Computed values

[PET-MAD-S 1.6 (machine-learned potential)] L1₁-ordered PtCu, neutral Pt vacancy, 32-atom cell, Pt-rich: energy of formation = 2.14 eV
[PET-MAD-S 1.6 (machine-learned potential)] Ge2 Si2 Ta1 W1 (space group Amm2): bulk modulus = 164 GPa
[r²SCAN] Al2In2GaP5 (space group Pm), neutral P vacancy (site 8 of 10), 40-atom cell, from the pure elements (remark: doubtful: it includes the strain energy of another functional's geometry): energy of formation = 3.40 eV
[LDA] Ir3Rh (space group I4/mmm): DOS near EF (about ±0.2 eV) = 0.990 states/eV per atom, average band velocity magnitude at EF = 5.656 10⁵ m/s
[HSE06@PBE] Al1 Ge2 S5 Sb1 (space group P3m1), 2D form, 1 layer (remark: doubtful): valence band maximum below the vacuum level = 5.05 eV
[GGA-PBEsol] wurtzite indium mononitride(112̄0), 7.2 Å film: calculated band gap Eg = 0.52 eV; vs lab value: bulk InN (wurtzite, P63mc): band gap 0.69 eV (0 K)
[RPBE] rutile SnO2 (space group P42/mnm), (100) surface, 11.9 Å film: E_vac − E_CBM = 6.84 eV; vs lab value: SnO2 (P42/mnm): electron affinity 4.9 eV
[LDA] Ba4 Pb3 S8 Sn1 (space group P1): volume per atom = 28.8 Å^3/atom
[MACE-MPA-0 (machine-learned potential)] Ba2 Ca2 Hf1 O12 Ti3 (space group P4̄): ω_max(Γ) of the simulation cell = 780.1 cm^-1
[GGA-PBEsol] Ta1 V4(1 1 0) (space group C2/m), 4.1 Å film: calculated band gap Eg = 0.00 eV
[LDA] boron nitride (space group Cmc2₁), neutral N vacancy, under +1% of biaxial strain in the (11-20) plane, 32-atom cell: M_tot per cell = 1 μB, maximum local spin moment = 0.172 μB
[r²SCAN] Hf2TiS6 (space group P-3m1), In substituting for Hf, 12.5% In (remark: doubtful): M_tot per cell = 0.002 μB, maximum local spin moment = 0.000 μB
[GGA-PBEsol] Cu10 Hg2 S13 Sb4 (space group I4̄2m), Zn incorporated on the Cu sublattice (site 1 of 3), 1 in 10: a-axis length = 10.24 Å, unit-cell parameter c = 10.83 Å, mean distance between the dopant and its 4 nearest neighbours = 2.337 Å, change in average atomic volume = 1.215 %
[r2SCAN+D3(BJ)] anhydrous lithium hydroxide (space group P4/nmm), 2D form, 3 layers: E_vac − E_CBM = 0.61 eV
[HSE03] tsumoite (bismuth monotelluride): calculated gap between the highest occupied and lowest unoccupied levels = 0.065 eV
[RPBE] Co1 Ti1(1 1 0) (space group Pm3̄m), 12.5 Å film (remark: doubtful): near-EF spin polarization = 28.11 %, maximum local spin moment = 0.769 μB